Simulation summary

When the (010) Sc₃Ru₂Co surface in #65 (19.9 Å slab) is calculated with HSE06, the mean density of states in a window of roughly ±0.2 eV centred on E_F is 0.444 states/eV per atom.
We ran vdW-DF-C09 on the (0001) Mn₂Ga₂Sn surface in #164 (5.0 Å slab) and found that its mean density of states in a window of roughly ±0.2 eV centred on E_F is 0.786 states/eV per atom, its spin polarization around the Fermi energy is -55.15 % and its largest local magnetic moment (spin contribution) is 3.599 μB.
When a (001) film of Mg6Pt5Ag (about 14 Å thick ({101} on the underlying tetragonal axes)) is calculated with MS0, the mean density of states in a window of roughly ±0.2 eV centred on E_F is 0.275 states/eV per atom.
When the (101̄0) Nb₄V₂Mo₃ surface in #164 (15.5 Å slab) is calculated with HISS, the mean density of states in a window of roughly ±0.2 eV centred on E_F is 0.794 states/eV per atom.